Simulation summary

Hf2N in Pnnm by DFT (r2SCAN) → shear modulus 119 GPa, modulus of elasticity 298 GPa
ZrV2Se4 in C2/m by DFT (r2SCAN) → formation energy -1.2 eV atom⁻¹
Cs2Hg3Se4 in Ibam, (011) face by r2SCAN+rVV10 → surface energy σ 0.3 J/m^2
RuN2 in Pnnm by DFT (r2SCAN) → magnetization M 0.0 Bohr magnetons per atom
Ta4AlGe in I422 by DFT (r2SCAN) → mean atomic volume 17 Å³/atom
Gd4Co3Ga16 in P4/mmm by DFT (r2SCAN) → mean atomic volume 17 Å³/atom
C4H10N2S in P21/c by hybrid DFT (HSE06) → calculated band-gap energy 4.6 eV
In2SiS4 in C2/m by hybrid DFT (HSE06) → calculated band-gap energy 0.5 eV
Sc17HfB36 in R-3m by DFT (r2SCAN) → formation energy -0.9 eV atom⁻¹
CoIr16Si15 in Cm by DFT (r2SCAN) → mean atomic volume 14 Å³/atom
Ca16Cr15NbO48 in P-1 by r2SCAN+U (remark: the magnetic order is undecided) → magnetization M 0.1 Bohr magnetons per atom
Rb16Hg7NiF32 in Pmmm by r2SCAN0 → formation energy -2.5 eV atom⁻¹